Calculated properties

[DFT-PBE] Li3Cl2Br (P-6m2, hexagonal) (remark: doubtful: the cell is unstable against strain in DFT): elastic stiffness coefficient c11 = 53.92 GPa, elastic stiffness coefficient c12 = 25.88 GPa, elastic stiffness coefficient c13 = 8.83 GPa, elastic stiffness coefficient c33 = 77.07 GPa, elastic stiffness coefficient c44 = -244.9 GPa
[SevenNet-0 (machine-learned potential)] Heusler TiCo2Mn (Fm-3m): elastic stiffness coefficient c11 = 162.8 GPa, elastic stiffness coefficient c12 = 127.1 GPa, elastic stiffness coefficient c44 = -29.25 GPa
[DFT-PBE] zirconium tin hafnium oxide Zr2SnHfO8 (I-42m, tetragonal) (remark: doubtful: the cell is unstable against strain in DFT): elastic stiffness coefficient c11 = 398.7 GPa, elastic stiffness coefficient c12 = 129.0 GPa, elastic stiffness coefficient c13 = 78.60 GPa, elastic stiffness coefficient c33 = 259.6 GPa, elastic stiffness coefficient c44 = 21.86 GPa
[MACE-MPA-0 (machine-learned potential)] Pt4GeSi (P-6m2, hexagonal): elastic stiffness coefficient c11 = 190.0 GPa, elastic stiffness coefficient c12 = 316.6 GPa, elastic stiffness coefficient c13 = 169.8 GPa, elastic stiffness coefficient c33 = 149.1 GPa, elastic stiffness coefficient c44 = 29.24 GPa
[SevenNet-0 (machine-learned potential)] ScTaO2S2 (R-3m): elastic stiffness coefficient c11 = 231.9 GPa, elastic stiffness coefficient c12 = 192.3 GPa, elastic stiffness coefficient c13 = 84.29 GPa, elastic stiffness coefficient c33 = 158.1 GPa, elastic stiffness coefficient c44 = -61.02 GPa
[PET-OMat-S (machine-learned potential)] cadmium lead sulfide CdPbS2 (P3m1, trigonal) (remark: doubtful: the cell is unstable against strain in DFT): elastic stiffness coefficient c11 = 50.76 GPa, elastic stiffness coefficient c12 = 29.34 GPa, elastic stiffness coefficient c13 = 30.69 GPa, elastic stiffness coefficient c33 = 57.06 GPa, elastic stiffness coefficient c44 = -6.55 GPa
[PET-OMat-S (machine-learned potential)] intermetallic ZnAl (Pm-3m, cubic) (remark: doubtful: the cell is unstable against strain in DFT): elastic stiffness coefficient c11 = 35.70 GPa, elastic stiffness coefficient c12 = 71.04 GPa, elastic stiffness coefficient c44 = 14.78 GPa
[SevenNet-0 (machine-learned potential)] lithium copper chloride LiCuCl2 (R-3m, rhombohedral) (remark: doubtful: the cell is unstable against strain in DFT): elastic stiffness coefficient c11 = 64.63 GPa, elastic stiffness coefficient c12 = 46.83 GPa, elastic stiffness coefficient c13 = 26.11 GPa, elastic stiffness coefficient c33 = 77.70 GPa, elastic stiffness coefficient c44 = -16.18 GPa